Calculated properties

Within transition-state theory with Eckart tunneling on CCSD(T)//ωB97X-D3(BJ), the formation of RuH2(CO)3 from Ru(CO)3 and H2 by gas-phase oxidative addition (remark: the same calculation in ωB97M-V missed its lab check on rates; in ωB97M-V at 300 °C it's limited by collisions, so only an upper bound; overstated, as the saddle lies below the reactants; may be far slower at low pressure; its basis overbinds saddles with such heavy atoms, so the barrier is probably too low) is found to have a decadic logarithm of the reaction rate constant in cm³ per molecule per second at 100 °C in the high-pressure limit of -8.8, a decadic logarithm of the reaction rate constant in cm³ per molecule per second at 200 °C in the high-pressure limit of -8.8, a decadic logarithm of the reaction rate constant in cm³ per molecule per second at 300 °C in the high-pressure limit of -8.7 and a decadic logarithm of the reaction rate constant in cm³ per molecule per second at 400 °C in the high-pressure limit of -8.7.
the addition reaction OsO4 + H2 → OsO2(OH)2 in the gas phase was studied in transition-state theory with Eckart tunneling on PBE0-D3(BJ)//ωB97X-D3(BJ) (remark: not checked against measurements; may be far slower at low pressure), where its decadic logarithm of the reaction rate constant in cm³ per molecule per second at 100 °C in the high-pressure limit equals -24.1, its decadic logarithm of the reaction rate constant in cm³ per molecule per second at 200 °C in the high-pressure limit equals -21.6, its decadic logarithm of the reaction rate constant in cm³ per molecule per second at 300 °C in the high-pressure limit equals -19.9 and its decadic logarithm of the reaction rate constant in cm³ per molecule per second at 400 °C in the high-pressure limit equals -18.6.
the abstraction reaction WOF4 + H → WOF3 + HF in the gas phase was studied in transition-state theory with Eckart tunneling on CCSD(T)//ωB97X-D3(BJ) (remark: not checked against measurements; a large T1 diagnostic; strong spin-orbit coupling is left out; its basis overbinds saddles with such heavy atoms, so the barrier is probably too low), where its decadic logarithm of the reaction rate constant in cm³ per molecule per second at 100 °C in the high-pressure limit equals -21.3, its decadic logarithm of the reaction rate constant in cm³ per molecule per second at 200 °C in the high-pressure limit equals -19.6, its decadic logarithm of the reaction rate constant in cm³ per molecule per second at 300 °C in the high-pressure limit equals -18.2 and its decadic logarithm of the reaction rate constant in cm³ per molecule per second at 400 °C in the high-pressure limit equals -17.0.
the gas-phase reaction Mo(cyclo[CH2CHCHCHCHCHCH])(CO)2 + SiF(OH)(OSiH3)2 → MoH(cyclo[CH2CHCHCHCHCHCH])(OSiF(OSiH3)2)(CO)2 (second reactant: a molecular model of a silanol beside a fluoride; surface modeled: silica) was studied in transition-state theory with Eckart tunneling on PBE0-D3(BJ)//ωB97X-D3(BJ) (remark: not checked against measurements; overstated, as the saddle lies below the reactants), where its decadic logarithm of the reaction rate constant in cm³ per molecule per second at 100 °C in the high-pressure limit equals -15.3, its decadic logarithm of the reaction rate constant in cm³ per molecule per second at 200 °C in the high-pressure limit equals -15.8, its decadic logarithm of the reaction rate constant in cm³ per molecule per second at 300 °C in the high-pressure limit equals -16.1 and its decadic logarithm of the reaction rate constant in cm³ per molecule per second at 400 °C in the high-pressure limit equals -16.3.
the gas-phase oxidative addition W(CO)5 + NH3 → WH(NH2)(CO)5 was studied in transition-state theory with Eckart tunneling on PW6B95-D3(BJ)//ωB97X-D3(BJ) (remark: the same calculation in ωB97M-V missed its lab check on rates; may be far slower at low pressure; the pair may be trapped as a complex), where its decadic logarithm of the reaction rate constant in cm³ per molecule per second at 100 °C in the high-pressure limit equals -25.6, its decadic logarithm of the reaction rate constant in cm³ per molecule per second at 200 °C in the high-pressure limit equals -22.9, its decadic logarithm of the reaction rate constant in cm³ per molecule per second at 300 °C in the high-pressure limit equals -21.1 and its decadic logarithm of the reaction rate constant in cm³ per molecule per second at 400 °C in the high-pressure limit equals -19.8.
Within transition-state theory with Eckart tunneling on CCSD(T)//ωB97X-D3(BJ), the gas-phase ligand exchange AlCl3 + Si2H6 → AlHCl2 + SiH3SiH2Cl (remark: not checked against measurements) is found to have a decadic logarithm of the reaction rate constant in cm³ per molecule per second at 100 °C in the high-pressure limit of -24.4, a decadic logarithm of the reaction rate constant in cm³ per molecule per second at 200 °C in the high-pressure limit of -22.2, a decadic logarithm of the reaction rate constant in cm³ per molecule per second at 300 °C in the high-pressure limit of -20.8 and a decadic logarithm of the reaction rate constant in cm³ per molecule per second at 400 °C in the high-pressure limit of -19.8.
the gas-phase abstraction Al(C2H5)3 + CH3 → Al(CH3CH)(C2H5)2 + CH4 was studied in transition-state theory with Eckart tunneling on ωB97M-V//ωB97X-D3(BJ), where its decadic logarithm of the reaction rate constant in cm³ per molecule per second at 100 °C in the high-pressure limit equals -17.1, its decadic logarithm of the reaction rate constant in cm³ per molecule per second at 200 °C in the high-pressure limit equals -16.2, its decadic logarithm of the reaction rate constant in cm³ per molecule per second at 300 °C in the high-pressure limit equals -15.6 and its decadic logarithm of the reaction rate constant in cm³ per molecule per second at 400 °C in the high-pressure limit equals -15.0.
Within transition-state theory with Eckart tunneling on PW6B95-D3(BJ)//ωB97X-D3(BJ), the gas-phase protolysis SiHCl3 + H2O2 → SiCl3OOH + H2 (remark: the same calculation in ωB97M-V missed its lab check on rates) is found to have a decadic logarithm of the reaction rate constant in cm³ per molecule per second at 100 °C in the high-pressure limit of -32.9, a decadic logarithm of the reaction rate constant in cm³ per molecule per second at 200 °C in the high-pressure limit of -29.1, a decadic logarithm of the reaction rate constant in cm³ per molecule per second at 300 °C in the high-pressure limit of -26.5 and a decadic logarithm of the reaction rate constant in cm³ per molecule per second at 400 °C in the high-pressure limit of -24.6.
Within transition-state theory with Eckart tunneling on ωB97M-V//ωB97X-D3(BJ), the ligand-exchange pathway from SiH(CH3)3 + SiH2Cl2 to SiHCl(CH3)2 + SiH2ClCH3 in the gas phase (remark: not checked against measurements) is found to have a decadic logarithm of the reaction rate constant in cm³ per molecule per second at 100 °C in the high-pressure limit of -46.4, a decadic logarithm of the reaction rate constant in cm³ per molecule per second at 200 °C in the high-pressure limit of -39.8, a decadic logarithm of the reaction rate constant in cm³ per molecule per second at 300 °C in the high-pressure limit of -35.5 and a decadic logarithm of the reaction rate constant in cm³ per molecule per second at 400 °C in the high-pressure limit of -32.4.
the gas-phase proton-transfer reaction SiHCl3 + H2O2 → SiHCl2OOH + HCl was studied in transition-state theory with Eckart tunneling on CCSD(T)//ωB97X-D3(BJ) (remark: the same calculation in ωB97M-V missed its lab check on rates), where its decadic logarithm of the reaction rate constant in cm³ per molecule per second at 100 °C in the high-pressure limit equals -27.1, its decadic logarithm of the reaction rate constant in cm³ per molecule per second at 200 °C in the high-pressure limit equals -24.4, its decadic logarithm of the reaction rate constant in cm³ per molecule per second at 300 °C in the high-pressure limit equals -22.5 and its decadic logarithm of the reaction rate constant in cm³ per molecule per second at 400 °C in the high-pressure limit equals -21.2.
Within transition-state theory with Eckart tunneling on ωB97M-V//ωB97X-D3(BJ), the gas-phase ligand exchange SiHCl3 + Al(C2H5)3 → SiCl3CH2CH3 + AlH(C2H5)2 (remark: not checked against measurements) is found to have a decadic logarithm of the reaction rate constant in cm³ per molecule per second at 100 °C in the high-pressure limit of -27.0, a decadic logarithm of the reaction rate constant in cm³ per molecule per second at 200 °C in the high-pressure limit of -24.7, a decadic logarithm of the reaction rate constant in cm³ per molecule per second at 300 °C in the high-pressure limit of -23.2 and a decadic logarithm of the reaction rate constant in cm³ per molecule per second at 400 °C in the high-pressure limit of -22.1.
the gas-phase reaction Si(CH3)2(N(CH3)2)2 + Si(NH2)4 → Si(CH3)2(N(CH3)2)(NHSi(NH2)3) + HN(CH3)2 (second reactant: a molecular model of an amino group; surface modeled: silicon nitride) was studied in transition-state theory with Eckart tunneling on ωB97M-V//ωB97X-D3(BJ) (remark: not checked against measurements), where its decadic logarithm of the reaction rate constant in cm³ per molecule per second at 100 °C in the high-pressure limit equals -35.4, its decadic logarithm of the reaction rate constant in cm³ per molecule per second at 200 °C in the high-pressure limit equals -31.4, its decadic logarithm of the reaction rate constant in cm³ per molecule per second at 300 °C in the high-pressure limit equals -28.8 and its decadic logarithm of the reaction rate constant in cm³ per molecule per second at 400 °C in the high-pressure limit equals -26.9.
Within transition-state theory with Eckart tunneling on PW6B95-D3(BJ)//ωB97X-D3(BJ), the gas-phase ligand exchange RuCp2 + AlH3 → RuHCp + AlH2Cp (remark: not checked against measurements; in ωB97M-V at 300 °C it's limited by the products' separation, so only an upper bound; one step's saddle wasn't found in DFT) is found to have a decadic logarithm of the reaction rate constant in cm³ per molecule per second at 100 °C in the high-pressure limit of -43.7, a decadic logarithm of the reaction rate constant in cm³ per molecule per second at 200 °C in the high-pressure limit of -35.6, a decadic logarithm of the reaction rate constant in cm³ per molecule per second at 300 °C in the high-pressure limit of -30.3 and a decadic logarithm of the reaction rate constant in cm³ per molecule per second at 400 °C in the high-pressure limit of -26.6.
the gas-phase reaction HN(CH3)2 + Si(OCH3)(OSiH3)3 → CH3OH + Si(OSiH3)3(N(CH3)2) (second reactant: a molecular model of a methoxy group; surface modeled: silica) was studied in transition-state theory with Eckart tunneling on r2SCAN-D4//ωB97X-D3(BJ) (remark: not checked against measurements), where its decadic logarithm of the reaction rate constant in cm³ per molecule per second at 100 °C in the high-pressure limit equals -30.5, its decadic logarithm of the reaction rate constant in cm³ per molecule per second at 200 °C in the high-pressure limit equals -27.7, its decadic logarithm of the reaction rate constant in cm³ per molecule per second at 300 °C in the high-pressure limit equals -25.8 and its decadic logarithm of the reaction rate constant in cm³ per molecule per second at 400 °C in the high-pressure limit equals -24.4.
the gas-phase oxidative addition Ru(C2H5)Cp(CO) + SiH2Cl2 → Ru(SiH2Cl)(C2H5)CpCl(CO) was studied in transition-state theory with Eckart tunneling on PBE0-D3(BJ)//ωB97X-D3(BJ) (remark: the same calculation in ωB97M-V missed its lab check on rates; part of the path wasn't followed, so the barrier may be higher; may be far slower at low pressure), where its decadic logarithm of the reaction rate constant in cm³ per molecule per second at 100 °C in the high-pressure limit equals -17.4, its decadic logarithm of the reaction rate constant in cm³ per molecule per second at 200 °C in the high-pressure limit equals -17.0, its decadic logarithm of the reaction rate constant in cm³ per molecule per second at 300 °C in the high-pressure limit equals -16.8 and its decadic logarithm of the reaction rate constant in cm³ per molecule per second at 400 °C in the high-pressure limit equals -16.5.
Within transition-state theory with Eckart tunneling on PW6B95-D3(BJ)//ωB97X-D3(BJ), the gas-phase abstraction Al(CH3CH(CH3)O)(CH3)2 + CH3 → Al(CH3C(CH3)O)(CH3)2 + CH4 is found to have a decadic logarithm of the reaction rate constant in cm³ per molecule per second at 100 °C in the high-pressure limit of -15.8, a decadic logarithm of the reaction rate constant in cm³ per molecule per second at 200 °C in the high-pressure limit of -15.3, a decadic logarithm of the reaction rate constant in cm³ per molecule per second at 300 °C in the high-pressure limit of -14.9 and a decadic logarithm of the reaction rate constant in cm³ per molecule per second at 400 °C in the high-pressure limit of -14.6.
the gas-phase reaction WCl5 + cyclo[OSiH2OSiH2OSiH2] → W(OSiH2OSiH2OSiH2Cl)Cl4 (second reactant: a molecular model of a siloxane ring of three Si; surface modeled: silica) was studied in transition-state theory with Eckart tunneling on PW6B95-D3(BJ)//ωB97X-D3(BJ) (remark: not checked against measurements; strong spin-orbit coupling is left out), where its decadic logarithm of the reaction rate constant in cm³ per molecule per second at 100 °C in the high-pressure limit equals -19.7, its decadic logarithm of the reaction rate constant in cm³ per molecule per second at 200 °C in the high-pressure limit equals -18.7, its decadic logarithm of the reaction rate constant in cm³ per molecule per second at 300 °C in the high-pressure limit equals -18.0 and its decadic logarithm of the reaction rate constant in cm³ per molecule per second at 400 °C in the high-pressure limit equals -17.5.
Within transition-state theory with Eckart tunneling on PBE0-D3(BJ)//ωB97X-D3(BJ), the gas-phase protolysis Co(CH2CHCH2)(CO)3 + CH3OH → Co(CH3O)(CO)3 + CH3CHCH2 (remark: the same calculation in ωB97M-V missed its lab check on rates; needs a change of spin, so may be far slower) is found to have a log10 k (k in cm³ molecule⁻¹ s⁻¹, 100 °C, triplet path, high-pressure limit) of -26.2, a log10 k (k in cm³ molecule⁻¹ s⁻¹, 200 °C, triplet path, high-pressure limit) of -23.3, a log10 k (k in cm³ molecule⁻¹ s⁻¹, 300 °C, triplet path, high-pressure limit) of -21.4 and a log10 k (k in cm³ molecule⁻¹ s⁻¹, 400 °C, triplet path, high-pressure limit) of -20.0.
Within transition-state theory with Eckart tunneling on PBE0-D3(BJ)//ωB97X-D3(BJ), the gas-phase protolysis WH2Cp2 + N2H4 → WH(NH2NH)Cp2 + H2 (remark: the same calculation in ωB97M-V missed its lab check on rates) is found to have a decadic logarithm of the reaction rate constant in cm³ per molecule per second at 100 °C in the high-pressure limit of -49.0, a decadic logarithm of the reaction rate constant in cm³ per molecule per second at 200 °C in the high-pressure limit of -41.6, a decadic logarithm of the reaction rate constant in cm³ per molecule per second at 300 °C in the high-pressure limit of -36.8 and a decadic logarithm of the reaction rate constant in cm³ per molecule per second at 400 °C in the high-pressure limit of -33.3.
the gas-phase protolysis TiI4 + CH3CH(CH3)OH → Ti(CH3CH(CH3)O)I3 + HI was studied in transition-state theory with Eckart tunneling on PBE0-D3(BJ)//ωB97X-D3(BJ) (remark: the same calculation in ωB97M-V missed its lab check on rates), where its decadic logarithm of the reaction rate constant in cm³ per molecule per second at 100 °C in the high-pressure limit equals -15.8, its decadic logarithm of the reaction rate constant in cm³ per molecule per second at 200 °C in the high-pressure limit equals -15.6, its decadic logarithm of the reaction rate constant in cm³ per molecule per second at 300 °C in the high-pressure limit equals -15.5 and its decadic logarithm of the reaction rate constant in cm³ per molecule per second at 400 °C in the high-pressure limit equals -15.3.
Within transition-state theory with Eckart tunneling on ωB97M-V//ωB97X-D3(BJ), the addition reaction WO2Cl2 + SiH4 → WH(O)(SiH3O)Cl2 in the gas phase (remark: not checked against measurements; may be far slower at low pressure) is found to have a decadic logarithm of the reaction rate constant in cm³ per molecule per second at 100 °C in the high-pressure limit of -23.0, a decadic logarithm of the reaction rate constant in cm³ per molecule per second at 200 °C in the high-pressure limit of -20.9, a decadic logarithm of the reaction rate constant in cm³ per molecule per second at 300 °C in the high-pressure limit of -19.6 and a decadic logarithm of the reaction rate constant in cm³ per molecule per second at 400 °C in the high-pressure limit of -18.6.
Within transition-state theory with Eckart tunneling on r2SCAN-D4//ωB97X-D3(BJ), the gas-phase ligand exchange WCl6 + Al(C2H5)3 → W(C2H5)Cl5 + Al(C2H5)2Cl (remark: not checked against measurements) is found to have a decadic logarithm of the reaction rate constant in cm³ per molecule per second at 100 °C in the high-pressure limit of -25.3, a decadic logarithm of the reaction rate constant in cm³ per molecule per second at 200 °C in the high-pressure limit of -23.3, a decadic logarithm of the reaction rate constant in cm³ per molecule per second at 300 °C in the high-pressure limit of -21.9 and a decadic logarithm of the reaction rate constant in cm³ per molecule per second at 400 °C in the high-pressure limit of -20.9.
the gas-phase abstraction Ru(PhEt)(chd) + H → Ru(cyclo[CH2CHCHCHCHCH])(PhEt) + H2 (PhEt: ethylbenzene, chd: 1,3-cyclohexadiene) was studied in transition-state theory with Eckart tunneling on r2SCAN-D4//ωB97X-D3(BJ) (remark: not checked against measurements), where its decadic logarithm of the reaction rate constant in cm³ per molecule per second at 100 °C in the high-pressure limit equals -9.3, its decadic logarithm of the reaction rate constant in cm³ per molecule per second at 200 °C in the high-pressure limit equals -9.6, its decadic logarithm of the reaction rate constant in cm³ per molecule per second at 300 °C in the high-pressure limit equals -9.8 and its decadic logarithm of the reaction rate constant in cm³ per molecule per second at 400 °C in the high-pressure limit equals -9.9.
the gas-phase reaction Si(CH3)3(OCH3) + SiH(OSiH3)3 → SiH(CH3)3 + Si(OCH3)(OSiH3)3 (second reactant: a molecular model of a hydride; surface modeled: silica) was studied in transition-state theory with Eckart tunneling on PW6B95-D3(BJ)//ωB97X-D3(BJ) (remark: not checked against measurements), where its decadic logarithm of the reaction rate constant in cm³ per molecule per second at 100 °C in the high-pressure limit equals -31.1, its decadic logarithm of the reaction rate constant in cm³ per molecule per second at 200 °C in the high-pressure limit equals -28.0, its decadic logarithm of the reaction rate constant in cm³ per molecule per second at 300 °C in the high-pressure limit equals -26.0 and its decadic logarithm of the reaction rate constant in cm³ per molecule per second at 400 °C in the high-pressure limit equals -24.6.